Within DFT-r2SCAN, the (11-1) surface plane of hafnium zirconate (HfZrO4) (P-1) is found to have a surface energy of 1.41 J/m2.